First-principles data

With HSE06 on r2SCAN geometries, we obtain for Ga_P substitutional defect at a 90° Shockley partial with In core in cubic InP in F-43m, no. 216 (Burgers vector 1/6⟨112⟩, line along ⟨110⟩, glide plane (111), core structure: glide set, with the double-period reconstruction, one defect per 16.7 Å of line) (remark: the same calculation in r2SCAN missed its lab check in Si; includes the potential of a charged line, which depends on the cell) a dislocation binding energy (positive = attractive), E_F at 64% of the gap above the VBM, charge +2 at the core and -1 in the bulk of 1.80 eV. With r2SCAN meta-GGA, we obtain for Al-site V at an a-type TED in hexagonal AlN in P63mc, no. 186 (Burgers vector 1/3⟨11-20⟩, line along [0001], glide plane (1-100), core structure: 4 ring, one defect per 10.0 Å of line) (remark: this method missed its lab check in Si; the clean core has a lower form, which was corrected for) a defect–dislocation binding energy at E_F = E_V + 0.56 eV, positive for attraction of 1.18 eV and a defect–dislocation binding energy at E_F = E_V + 3.09 eV, positive for attraction of 1.61 eV. With r2SCAN meta-GGA, we obtain for substitutional Cr on the Si site at the 90° Shockley partial dislocation in cubic Si in Fd-3m, no. 227 (Burgers vector 1/6⟨112⟩, line along ⟨110⟩, glide plane (111), core structure: glide set, with the single-period reconstruction, one defect per 15.4 Å of line) (remark: this method missed its lab check) a binding energy to the dislocation (positive = attractive) for a mid-gap Fermi level, charge state -1 at the core and 0 in the bulk of 1.14 eV, a defect–dislocation binding energy for q = 0, positive for attraction of 1.02 eV and a defect–dislocation binding energy for q = -1, positive for attraction of 1.52 eV. Calculations on N on Si's site at the perfect screw dislocation in SiC in F-43m (Burgers vector 1/2⟨110⟩, line along ⟨110⟩, core structure: glide set, reconstructed with a double period, one defect per 12.3 Å of line) with r2SCAN meta-GGA (remark: this method missed its lab check in Si; the core shifts or is rebuilt, so it depends on the defects' spacing) yield a defect–dislocation binding energy for q = +1, positive for attraction of 2.88 eV and a defect–dislocation binding energy for q = 0, positive for attraction of 3.02 eV. Calculations on substitutional Si on the As site at the Ga core of the Lomer edge dislocation in cubic GaAs in F-43m, no. 216 (Burgers vector 1/2⟨110⟩, line along ⟨110⟩, glide plane (001), core structure: 5/7 ring, one defect per 16.0 Å of line) with r2SCAN meta-GGA (remark: this method missed its lab check in Si; may be much too strong, as the cell's other dislocations add to the shear; includes the potential of a charged line, which depends on the cell; the crystal between the cell's cores is strongly sheared) yield a defect–dislocation binding energy at E_F = E_V + 0.24 eV, positive for attraction of 0.11 eV and a defect–dislocation binding energy at E_F = E_V + 0.37 eV, positive for attraction of 0.11 eV. Calculations on Be_Al substitutional defect at a 90° Shockley partial with As core in cubic AlAs in F-43m, no. 216 (Burgers vector 1/6⟨112⟩, line along ⟨110⟩, glide plane (111), core structure: glide set, with the double-period reconstruction, one defect per 16.1 Å of line) with r2SCAN meta-GGA (remark: this method missed its lab check in Si; includes the potential of a charged line, which depends on the cell) yield a defect–dislocation binding energy at E_F = E_V + 0.78 eV, positive for attraction of 0.55 eV and a defect–dislocation binding energy at E_F = E_V + 1.18 eV, positive for attraction of 0.55 eV. Calculations on substitutional Ni on the Ge site at the 90° Shockley partial dislocation in cubic Ge in Fd-3m, no. 227 (Burgers vector 1/6⟨112⟩, line along ⟨110⟩, glide plane (111), core structure: glide set, with the single-period reconstruction, one defect per 16.1 Å of line) with HSE06 on r2SCAN geometries (remark: the same calculation in r2SCAN missed its lab check in Si; the clean core has a lower form, which was corrected for; an electronic state is unsure) yield a defect–dislocation binding energy at E_F = E_V + 0.04 eV, positive for attraction of 1.38 eV and a defect–dislocation binding energy at E_F = E_V + 0.61 eV, positive for attraction of 1.09 eV. Calculations on P-site S at the P core of the 90° Lomer dislocation in cubic GaP in F-43m, no. 216 (Burgers vector 1/2⟨110⟩, line along ⟨110⟩, glide plane (001), core structure: 5/7 ring, one defect per 15.4 Å of line) with HSE06 on r2SCAN geometries (remark: the same calculation in r2SCAN missed its lab check in Si; may be much too strong, as the cell's other dislocations add to the shear; includes the potential of a charged line, which depends on the cell; the crystal between the cell's cores is strongly sheared) yield a defect–dislocation binding energy at E_F = E_V + 0.37 eV, positive for attraction of 0.10 eV and a defect–dislocation binding energy at E_F = E_V + 1.59 eV, positive for attraction of 0.62 eV.